First-principles data

Formula, Space group, Theory, Remark, Formation energy [eV per atom]
Ca₂Mg₂Au₄AlGa, "C222, orthorhombic", AM05, -, -0.6
Ga3Al2P4N, R3m, r2SCAN+rVV10, -, -0.5
CdSnSe₂, "P4/mmm, tetragonal", DFT-r2SCAN, -, -0.5
ZrCo₃Al₂, "P4/mmm, tetragonal", DFT-PBEsol, -, -0.5
Zr8Fe3Ni, P422, optB88-vdW, -, -0.2
Ru₃Ge₂, "P-3m1, trigonal", DFT-HSE06, -, 0.0
CsNCO, "R3m, rhombohedral", LAK, -, -1.1
InSbO3, R3m, LAK, -, -1.7
HgIn₂SnI₄, "C2/m, monoclinic", DFT-HSE06, -, -0.5
GaInNAs, "Pmn2₁, orthorhombic", DFT-PBEsol, -, -0.1
LaAuS₂, "C2/m, monoclinic", DFT (LDA), -, -1.4
ordered CdS₀.₇₅Te₀.₂₅, "P-4m2, tetragonal", DFT (LDA), doubtful: it includes the strain energy of another functional's geometry, -0.6
SbScF₆, "R-3, rhombohedral", optB88-vdW, doubtful: it includes the strain energy of another functional's geometry, -3.3
Cd₃Pt₄In, "I4/mmm, tetragonal", DFT-r2SCAN, -, -0.4
BaCaAuAg, "F-43m, cubic", r2SCAN+SOC, -, -0.5
W₂Mo₂Ir₃Pt, "Cmm2, orthorhombic", DFT-HSE06, doubtful: it includes the strain energy of another functional's geometry, -0.4
In4AlP5, Imm2, DFT-r2SCAN, -, -0.4
MgTaCu2, P4/mmm, DFT-r2SCAN, -, 0.0
CoNiAgCu, "Pmm2, orthorhombic", MS-B86bl, -, 0.2
HgZn₅S₃Se₃, "P3m1, trigonal", DFT-PBEsol, -, -0.6
Hf₆W₃PdAu₂, "Cmmm, orthorhombic", DFT-r2SCAN, -, -0.3
ZrZnIn, "P6₃/mmc, hexagonal", DFT-PBEsol, -, -0.2
Ti₂NbN₃, "Immm, orthorhombic", r2SCAN+D3(BJ)-ATM, -, -1.7
B₄P₂AsSb, "P-4m2, tetragonal", PET-OMAD-S (machine-learned potential), -, -0.1